Computed values

trigonal Cr3NbV2N6 in No. 156; DFT (PBEsol) (remark: doubtful); density 6.811 g/cm³; mean distance to the nearest neighbour 2.041 Å; lattice constant a 2.958 Å; lattice constant c 13.98 Å; mean distance from the V site to its 6 nearest neighbours 2.058 Å
monoclinic Ge2PtSe2Te2 in No. 12; DFT-LDA (remark: doubtful: it includes the strain energy of another functional's geometry); energy of formation -0.25 eV per atom
monoclinic Y5Rh2O12 in No. 12, under 8 GPa pressure; r2SCAN meta-GGA; lattice constant a 12.12 Å; lattice constant b 5.785 Å; lattice constant c 7.098 Å; density 5.885 g/cm³; mean distance to the nearest neighbour 2.090 Å; shortest distance from Y to its first shell of neighbours 2.249 Å
tetragonal K2NaGeOF5 in No. 107, (110) biaxial strain, ε = +0.75%; r2SCAN meta-GGA; mean electron mass 0.58 electron masses